Simulation summary

When one N2 molecule in amorphous Si₅₂N₅₆H₁₆ (a model of Si-rich SiN:H at 13 at.% H concentration) (static structure, most stable location in one simulation box, center-to-nearest-atom distance in undisturbed glass: 2.36 Å, shortest contact: N···H 2.46 Å) is calculated with r²SCAN+rVV10 (remark: the glass is a bond-switching model; for the intact gas, which may also react with the glass), the ω_harm of the guest (highest mode, fixed host) is 2470 cm⁻¹, the 2nd highest harmonic frequency of the guest (host atoms fixed) is 170 cm⁻¹, the harmonic wavenumber ν̃ of the 3rd highest guest mode in a rigid glass matrix is 140 cm⁻¹, the harmonic wavenumber ν̃ of the 4th highest guest mode in a rigid glass matrix is 90 cm⁻¹, the harmonic wavenumber ν̃ of the 5th highest guest mode in a rigid glass matrix is 70 cm⁻¹ and the harmonic wavenumber ν̃ of the 6th highest guest mode in a rigid glass matrix is 60 cm⁻¹. When one H2O molecule in non-crystalline Nb₂O₅ (at the transition state in the bottleneck of one simulation cell, centered 1.93 Å from the nearest atom of the unperturbed glass, shortest contact H···O 1.69 Å) is calculated with r²SCAN+rVV10 (remark: a learned potential made the glass; for the intact gas, which may also react with the glass), the harmonic wavenumber ν̃ of the 7th highest guest mode in a rigid glass matrix is 380 cm⁻¹ and the harmonic wavenumber ν̃ of the 8th highest guest mode in a rigid glass matrix is 200 cm⁻¹. We ran r²SCAN+rVV10 on one Kr atom in non-crystalline LaAlO₃ (static structure, most stable location in one simulation box, center-to-nearest-atom distance in undisturbed glass: 2.11 Å, shortest contact: Kr···O 2.89 Å) (remark: a learned potential made the glass; bonds of the glass change; counted from a lower form of the glass) and found that its ω_harm of the guest (highest mode, fixed host) is 140 cm⁻¹, its 2nd highest harmonic frequency of the guest (host atoms fixed) is 120 cm⁻¹ and its harmonic wavenumber ν̃ of the 3rd highest guest mode in a rigid glass matrix is 90 cm⁻¹. When one Ar atom in non-crystalline MgSiO₃ (at one cell's bottleneck, in a ring of 3 Mg, 3 Si and 6 O atoms, centred 2.03 Å from the nearest atom of the undisturbed glass, closest contact Ar to O 2.45 Å, at the transition state) is calculated with r²SCAN+rVV10 (remark: a learned potential made the glass; bonds of the glass change; one of the path's saddles is unconfirmed, so the barrier may be too low; a lower path may be missing), the ω_harm of the guest (highest mode, fixed host) is 330 cm⁻¹ and the 2nd highest harmonic frequency of the guest (host atoms fixed) is 190 cm⁻¹.